Computed values

r²SCAN run on V2WCo9 in R3m, no. 160 finished: log moment slope with log volume = 2.84, hydrostatic bulk modulus = 240 GPa